Calculated properties

| compound | symmetry | theory | result |
|---|---|---|---|
| magnesium sulphate (MgSO4) | I-4 | HSE06 | theoretical band gap 7.40 eV |
| dipotassium molybdate (K2MoO4) | I-4 | the learned potential PET-MAD, at its own relaxed structure and not DFT's | volume, as a learned potential alone relaxes it 21.60 Å³ per atom; formation energy, as a learned potential alone relaxes it -2.185 eV per atom; energy above rivals, as a learned potential alone relaxes it 104 meV per atom |